First-principles data

CdCl2(20-1) surface (C2/m) (against: Si) was studied in band alignment (HSE06, as a correction to r2SCAN+rVV10), where its HSE06 conduction band offset relative to silicon equals 0.02 eV, its hole barrier Φh from Si at the HSE06 level equals 3.26 eV and its HSE06 limiting injection barrier from Si equals 0.02 eV.